Computed values

[DFT-PBE] PbH4 [Cmcm], on the lattice of SnH4: density of electronic states g(E) within roughly 0.2 eV on either side of the Fermi level = 0.162 states/eV per atom
[DFT (r2SCAN)] Ga₂InN₄Sb [P4̄2m, tetragonal]: density of electronic states g(E) within roughly 0.2 eV on either side of the Fermi level = 0.147 states/eV per atom